DFT results

[DFT-r2SCAN] Ga-Zn-O in the amorphous phase (Ga:Zn at. ratio 1:2), O atom (bonded to 4 Zn; 3.27 Å from the defect) at interstitial H (charge +1; as a hydroxyl; nearest metals Zn at 2.4 Å, Zn at 2.4 Å, Zn at 2.4 Å, Ga at 2.6 Å and Zn at 2.8 Å) (remark: not checked against measurements; a learned potential made the glass; includes a lasting rearrangement of the glass; without the cell's charged background, about 0.2 eV higher per unit of positive charge; with the core hole its sign may differ): O 1s binding energy shift without final-state effects, relative to the O average in the defect-free film = -0.27 eV, O 1s BE shift (initial state only, same atom, defective minus pristine) = 0.16 eV
[optB88-vdW//rev-vdW-DF2] HCHO* ⟶ HCO* + H* on the Si-terminated ZrSi2(021) surface (c < a < b) (remark: the same calculation in rev-vdW-DF2 missed its lab check): reaction barrier measured from the adsorbed reactant = 1.19 eV, ETS relative to the gas-phase reactant = -0.73 eV
[HSE06 at r2SCAN's lattice] monoclinic zirconium dioxide in P2_1/c, No. 14, O–O defect pair (O_i–O_i), charge -2, C1 symmetry, local vibrational mode: the only one, mainly a stretch of O-O (remark: its lab check passed, but had no case like this): harmonic frequency = 1034 cm-1
[r2SCAN+rVV10] capacitor at V = 0 (film: wurtzite Zn0.67Mg0.33O (0001), both electrodes: HfN (111) with N termination), 8 cation planes thick, ordered alloy with zigzag chains of the rarer cation, rock-salt HfN strained to fit the film, abrupt single-domain model (remark: not checked against measurements; an electrode reconstructed): out-of-plane strain εzz in the middle of the film (vs. bulk at the same in-plane lattice constants) = -0.2 %
[HSE06 on r2SCAN geometries] In-Ga-O in the amorphous phase (In:Ga at. ratio 1:1), Ga atom (bonded to 4 O; 3.58 Å from the defect) at an O vacancy (charge +2; the missing O was bonded to 2 In and 1 Ga; nearest metals In at 2.1 Å, In at 2.7 Å, Ga at 3.0 Å, Ga at 3.0 Å and Ga at 3.2 Å) (remark: such values missed their lab check; a learned potential made the glass; includes a lasting rearrangement of the glass): ⁷¹Ga quadrupole coupling constant (C_Q) = -17.2 MHz
[rev-vdW-DF2] bare Ir(111) surface, band of the rock of CH3 bonded to C (mixed with the twist of CH2 bonded to C and Ir; twist of CH2 bonded to C and Zn; the highest in wavenumber of 3 such; 2 modes per cell) at the reacting site before the step ZnEt* → Zn* + Et* (earlier: ZnEt2 dissociates at its bond to Et), 1.0 nm² cell (remark: not checked against measurements): per-cell infrared absorption intensity for light polarized normal to the surface = 0.0 km/mol
[PBEsol ΔSCF on HSE06 geometries] Al2O3 layer on the (0001) surface of GaN, Ga atom (bonded to 1 O at 1.91 Å and 3 N at 1.95 to 1.97 Å; 5.2 Å from the defect's centre; 0.8 Å into the GaN from the interface at the Ga face (0001) of GaN) at a Ga vacancy (charge +3; 6.1 Å into the GaN from the interface at the Ga face (0001) of GaN) in a stack (remark: atoms' shifts narrowly missed their lab check; one small model of the interface; the glass has partly ordered; atoms move off their sites): Ga 2p core-level shift (CLS) from the mean binding energy inside the GaN in the absence of the defect = 1.25 eV, initial-state part of ΔEB(Ga 2p) w.r.t. the mean EB of interior sites in GaN with the defect absent = 1.02 eV, Ga 2p final-state shift vs. the average peak position in the interior of the pristine GaN = 0.23 eV
[rev-vdW-DF2] Rh(CF3C(O)CC(CF3)O) on the Rh(100) surface (remark: a bond is so stretched that an adsorbate may be little more than its pieces; a ligand is bound by another atom than usual): net adsorbate charge (Bader partitioning of the electron density) = -1.12 e, ΔΦ_ads at an area of 1.82 nm² per adsorbate = 0.07 eV, highest-frequency harmonic mode of the adsorbate = 1477 cm-1
[harmonic transition-state theory on rev-vdW-DF2] surface reaction H2* + Cl* → HCl* + H* on the Si/Ti-terminated Ti5Si3(0001) surface (remark: this method missed its lab check on barriers; the program warned about an electronic state; only an estimate, as no saddle converged): log10 of the forward reaction rate per site in s⁻¹ at unit coverages and 200 °C = -3.3, log10 of the forward reaction rate per site in s⁻¹ at unit coverages and 300 °C = -0.6, log10 of the forward reaction rate per site in s⁻¹ at unit coverages and 400 °C = 1.4, log10 kb (s⁻¹ per site, unit coverages) at 300 °C = 10.9
[PBEsol on rescaled r2SCAN geometries] Pd2Si (palladium silicide) in P-62m, No. 189, C at a vacancy trap on the Si sublattice, the lowest of the inequivalent Si sites, C next to 6 Pd, including the vacancy's formation, C taken from CH4 with release of H2, removed Si referred to the pure element (remark: not checked against measurements): energy of solution ΔE_sol (ZPE not included) = 5.83 eV, energy of solution corrected for zero-point vibrations using r2SCAN frequencies = 5.23 eV
[PBE0-D3(BJ)//ωB97X-D3(BJ)] reactant complex of the gas-phase abstraction TaH3Cp2 + CH3 → TaH2Cp2 + CH4, doublet (remark: not checked against measurements; strong spin-orbit coupling is left out): enthalpy at 298 K with respect to the infinitely separated reactants = -6.6 kJ mol⁻¹
[HISS + transition-state theory with a kT/h prefactor] Si dangling bond back-bonded to three Si atoms near the Al2O3/Si(001) interface, 0.9 Å into the Si from interface 1, the upper (001) face of Si against Al2O3, total charge -1, reaction: Si-H + H in a bond of the channel → bare Si + H2 (remark: one path at one site in one model; the bonds that change differ from those named; the same calculation in HSE06 missed its lab check): log10 kf (kf in s⁻¹, ZPE-corrected) at 125 °C = -15.0, log10 kf (kf in s⁻¹, ZPE-corrected) at 400 °C = -3.4